DFT results

## elpasolite Cs2NaScF6
r2SCAN meta-GGA results
number of electrons in occupied 5p states per Cs atom: 5.9
occupied Cs 5p band center relative to the valence band maximum: -3.97 eV
number of electrons in occupied 3d states per Sc atom: 1.0
occupied Sc 3d band center relative to the valence band maximum: -1.43 eV
number of electrons in occupied 2p states per F atom: 5.7
occupied F 2p band center relative to the valence band maximum: -0.75 eV

## K2LiRhBr6 (P-3m1)
r²SCAN+rVV10 results
number of electrons in occupied 3p states per K atom: 6.0
occupied K 3p band center relative to the valence band maximum: -12.84 eV
number of electrons in occupied 4d states per Rh atom: 7.8
occupied Rh 4d band center relative to the valence band maximum: -1.93 eV
number of electrons in occupied 4p states per Br atom: 5.5
occupied Br 4p band center relative to the valence band maximum: -2.10 eV

## Ti4Ta2C3Sb3 (C2/c)
r2SCAN meta-GGA results
number of electrons in occupied 3d states per Ti atom: 2.9
barycentre of the filled part of the Ti 3d band referenced to the Fermi energy: -2.52 eV
number of electrons in occupied 5d states per Ta atom: 4.0
number of electrons in occupied 2p states per C atom: 3.4
barycentre of the filled part of the C 2p band referenced to the Fermi energy: -4.01 eV
number of electrons in occupied 5s states per Sb atom: 1.6

## Ba3AgIn2 (Cmmm)
r2SCAN meta-GGA results
number of electrons in occupied 5p states per Ba atom: 6.0
barycentre of the filled part of the Ba 5p band referenced to the Fermi energy: -14.21 eV
number of electrons in occupied 4d states per Ag atom: 9.9
barycentre of the filled part of the Ag 4d band referenced to the Fermi energy: -4.86 eV
number of electrons in occupied 5s states per In atom: 1.7
barycentre of the filled part of the In 5s band referenced to the Fermi energy: -5.00 eV

## Y3Si2 (P4/mbm)
r2SCAN meta-GGA results
number of electrons in occupied 4d states per Y atom: 2.1
barycentre of the filled part of the Y 4d band referenced to the Fermi energy: -1.82 eV
number of electrons in occupied 3p states per Si atom: 3.1
barycentre of the filled part of the Si 3p band referenced to the Fermi energy: -2.47 eV

## LiBa5GaN3F5 (Pnma)
r2SCAN meta-GGA results
number of electrons in occupied 2p states per N atom: 4.5
occupied N 2p band center relative to the valence band maximum: -1.11 eV
number of electrons in occupied 2p states per F atom: 5.7
occupied F 2p band center relative to the valence band maximum: -5.54 eV

## BaMgIn (P4/nmm)
r2SCAN meta-GGA results
number of electrons in occupied 5p states per Ba atom: 6.0
barycentre of the filled part of the Ba 5p band referenced to the Fermi energy: -14.04 eV
number of electrons in occupied 5s states per In atom: 1.7
barycentre of the filled part of the In 5s band referenced to the Fermi energy: -5.17 eV
number of electrons in occupied 5p states per In atom: 3.5
barycentre of the filled part of the In 5p band referenced to the Fermi energy: -1.15 eV

## C14 PrOs2
r2SCAN meta-GGA results
number of electrons in occupied 5d states per Pr atom: 2.4
barycentre of the filled part of the Pr 5d band referenced to the Fermi energy: -2.69 eV
number of electrons in occupied 5d states per Os atom: 6.9
barycentre of the filled part of the Os 5d band referenced to the Fermi energy: -2.72 eV

## ThV4O12 (I4_1/acd)
r2SCAN meta-GGA results
number of electrons in occupied 2p states per O atom: 4.7
occupied O 2p band center relative to the valence band maximum: -1.94 eV

## BaRh6SiSb3 (P-6m2)
r2SCAN meta-GGA results
number of electrons in occupied 5p states per Ba atom: 5.9
barycentre of the filled part of the Ba 5p band referenced to the Fermi energy: -13.39 eV
number of electrons in occupied 4d states per Rh atom: 8.5
barycentre of the filled part of the Rh 4d band referenced to the Fermi energy: -2.70 eV
number of electrons in occupied 3p states per Si atom: 2.6
barycentre of the filled part of the Si 3p band referenced to the Fermi energy: -4.55 eV

## Bi2CuO4 (I4/mmm)
r²SCAN+U results
number of electrons in occupied 6s states per Bi atom: 1.8
occupied Bi 6s band center relative to the valence band maximum: -8.38 eV
number of electrons in occupied 6p states per Bi atom: 1.3
occupied Bi 6p band center relative to the valence band maximum: -3.91 eV
number of electrons in occupied 3d states per Cu atom: 9.3
occupied Cu 3d band center relative to the valence band maximum: -4.10 eV

## La12Co5Ru (C2/m)
r²SCAN+rVV10 results
number of electrons in occupied 5d states per La atom: 2.2
barycentre of the filled part of the La 5d band referenced to the Fermi energy: -1.66 eV
number of electrons in occupied 4f states per La atom: 0.2
barycentre of the filled part of the La 4f band referenced to the Fermi energy: -1.47 eV
number of electrons in occupied 3d states per Co atom: 8.0
barycentre of the filled part of the Co 3d band referenced to the Fermi energy: -1.61 eV

## Mg2CdO2(SO4) (P-1)
r2SCAN meta-GGA results
number of electrons in occupied 4d states per Cd atom: 10
occupied Cd 4d band center relative to the valence band maximum: -6.17 eV
number of electrons in occupied 3p states per S atom: 1.2
occupied S 3p band center relative to the valence band maximum: -7.54 eV
number of electrons in occupied 2p states per O atom: 5.1
occupied O 2p band center relative to the valence band maximum: -3.18 eV

## MgAg3Ga7 (P3m1)
r2SCAN meta-GGA results
number of electrons in occupied 4d states per Ag atom: 9.8
barycentre of the filled part of the Ag 4d band referenced to the Fermi energy: -5.31 eV
number of electrons in occupied 4s states per Ga atom: 1.3
barycentre of the filled part of the Ga 4s band referenced to the Fermi energy: -5.65 eV
number of electrons in occupied 4p states per Ga atom: 2.1
barycentre of the filled part of the Ga 4p band referenced to the Fermi energy: -3.83 eV

## Fe2Ge (P-3m1)
r2SCAN meta-GGA results
number of electrons in occupied 3d states per Fe atom: 6.8
barycentre of the filled part of the Fe 3d band referenced to the Fermi energy: -2.66 eV
number of electrons in occupied 4s states per Ge atom: 1.5
barycentre of the filled part of the Ge 4s band referenced to the Fermi energy: -10.01 eV
number of electrons in occupied 4p states per Ge atom: 3.2
barycentre of the filled part of the Ge 4p band referenced to the Fermi energy: -4.60 eV

## VCo6Ga5 (Cmmm)
r2SCAN meta-GGA results
number of electrons in occupied 4p states per Ga atom: 2.5
barycentre of the filled part of the Ga 4p band referenced to the Fermi energy: -4.60 eV

## Pt2Cm5O12 (C2/m)
r2SCAN meta-GGA results
number of electrons in occupied 5d states per Pt atom: 7.6
barycentre of the filled part of the Pt 5d band referenced to the Fermi energy: -4.03 eV
Cm 6d orbital occupancy per atom: 1.2
centre of gravity of the filled curium 6d states with respect to the Fermi energy: -3.41 eV
Cm 5f orbital occupancy per atom: 7.1
centre of gravity of the filled curium 5f states with respect to the Fermi energy: -1.36 eV

## Zr3RhPt2ZnIn2 (Amm2)
r2SCAN meta-GGA results
number of electrons in occupied 4d states per Zr atom: 3.0
barycentre of the filled part of the Zr 4d band referenced to the Fermi energy: -2.47 eV
number of electrons in occupied 4d states per Rh atom: 8.4
barycentre of the filled part of the Rh 4d band referenced to the Fermi energy: -2.52 eV
number of electrons in occupied 5d states per Pt atom: 8.9
barycentre of the filled part of the Pt 5d band referenced to the Fermi energy: -3.94 eV

## RbLiNpS3 (Cmcm)
r²SCAN+rVV10 results
number of electrons in occupied 4p states per Rb atom: 6.0
occupied Rb 4p band center relative to the valence band maximum: -10.19 eV
number of electrons in occupied 6d states per Np atom: 2.4
number of electrons in occupied 5f states per Np atom: 3.9
occupied Np 5f band center relative to the valence band maximum: -0.69 eV
number of electrons in occupied 3p states per S atom: 4.7

## NpSb (Fm-3m)
r²SCAN+rVV10 results
number of electrons in occupied 6d states per Np atom: 2.2
number of electrons in occupied 5f states per Np atom: 4.1
barycentre of the filled part of the Np 5f band referenced to the Fermi energy: -1.04 eV
number of electrons in occupied 5s states per Sb atom: 1.4
barycentre of the filled part of the Sb 5s band referenced to the Fermi energy: -9.08 eV
number of electrons in occupied 5p states per Sb atom: 3.6

## Cs2PaPu2Se6 (C2/m)
r²SCAN+rVV10 results
number of electrons in occupied 5p states per Cs atom: 6.0
occupied Cs 5p band center relative to the valence band maximum: -9.57 eV
number of electrons in occupied 6d states per Pa atom: 2.4
number of electrons in occupied 5f states per Pa atom: 1.8
occupied Pa 5f band center relative to the valence band maximum: -1.03 eV
number of electrons in occupied 6d states per Pu atom: 2.0

## Ti5AlSb3 (P63/mcm)
r2SCAN meta-GGA results
number of electrons in occupied 3d states per Ti atom: 3.1
barycentre of the filled part of the Ti 3d band referenced to the Fermi energy: -1.77 eV
number of electrons in occupied 3p states per Al atom: 2.3
barycentre of the filled part of the Al 3p band referenced to the Fermi energy: -3.35 eV
number of electrons in occupied 5s states per Sb atom: 1.5
barycentre of the filled part of the Sb 5s band referenced to the Fermi energy: -10.56 eV

## Y2RhZn6 (P-3m1)
r2SCAN meta-GGA results
number of electrons in occupied 4d states per Y atom: 2.6
barycentre of the filled part of the Y 4d band referenced to the Fermi energy: -2.14 eV
number of electrons in occupied 4d states per Rh atom: 8.6
barycentre of the filled part of the Rh 4d band referenced to the Fermi energy: -2.36 eV
number of electrons in occupied 3d states per Zn atom: 10
barycentre of the filled part of the Zn 3d band referenced to the Fermi energy: -7.45 eV

## Zr2NiSi2 (C2/m)
r2SCAN meta-GGA results
number of electrons in occupied 4d states per Zr atom: 3.2
barycentre of the filled part of the Zr 4d band referenced to the Fermi energy: -2.32 eV
number of electrons in occupied 3d states per Ni atom: 8.9
barycentre of the filled part of the Ni 3d band referenced to the Fermi energy: -2.49 eV
number of electrons in occupied 3p states per Si atom: 3.0
barycentre of the filled part of the Si 3p band referenced to the Fermi energy: -3.54 eV

## scheelite-type EuMoO4
r2SCAN meta-GGA results
number of electrons in occupied 2p states per O atom: 4.7
barycentre of the filled part of the O 2p band referenced to the Fermi energy: -5.64 eV

## Zr3Fe (Pnma)
r2SCAN meta-GGA results
number of electrons in occupied 4d states per Zr atom: 3.1
barycentre of the filled part of the Zr 4d band referenced to the Fermi energy: -1.71 eV
number of electrons in occupied 3d states per Fe atom: 7.0
barycentre of the filled part of the Fe 3d band referenced to the Fermi energy: -1.86 eV

## Ba2Pd6ZnB (R-3m)
r2SCAN meta-GGA results
number of electrons in occupied 5p states per Ba atom: 6.0
barycentre of the filled part of the Ba 5p band referenced to the Fermi energy: -13.41 eV
number of electrons in occupied 4d states per Pd atom: 9.4
barycentre of the filled part of the Pd 4d band referenced to the Fermi energy: -2.90 eV
number of electrons in occupied 3d states per Zn atom: 10
barycentre of the filled part of the Zn 3d band referenced to the Fermi energy: -7.21 eV

## La3CuAu (Cmcm)
r2SCAN meta-GGA results
number of electrons in occupied 5d states per Au atom: 9.5
barycentre of the filled part of the Au 5d band referenced to the Fermi energy: -4.98 eV

## SrCu4Si2 (I4/mcm)
r2SCAN meta-GGA results
number of electrons in occupied 3d states per Cu atom: 9.7
barycentre of the filled part of the Cu 3d band referenced to the Fermi energy: -3.48 eV
number of electrons in occupied 3p states per Si atom: 3.6
barycentre of the filled part of the Si 3p band referenced to the Fermi energy: -3.35 eV

## InVF2 (R-3m)
r²SCAN+U+rVV10 results
number of electrons in occupied 5s states per In atom: 1.4
barycentre of the filled part of the In 5s band referenced to the Fermi energy: -4.67 eV
number of electrons in occupied 5p states per In atom: 1.6
barycentre of the filled part of the In 5p band referenced to the Fermi energy: -2.89 eV
number of electrons in occupied 3d states per V atom: 3.4
barycentre of the filled part of the V 3d band referenced to the Fermi energy: -2.65 eV

## Y2Pd3PtGe4 (P-4m2)
r2SCAN meta-GGA results
number of electrons in occupied 4d states per Y atom: 2.0
barycentre of the filled part of the Y 4d band referenced to the Fermi energy: -2.54 eV
number of electrons in occupied 4d states per Pd atom: 9.2
barycentre of the filled part of the Pd 4d band referenced to the Fermi energy: -3.95 eV
number of electrons in occupied 5d states per Pt atom: 9.0
barycentre of the filled part of the Pt 5d band referenced to the Fermi energy: -3.87 eV

## Ce8C4O3 (C2/m)
r2SCAN meta-GGA results
number of electrons in occupied 2p states per O atom: 4.7
barycentre of the filled part of the O 2p band referenced to the Fermi energy: -4.91 eV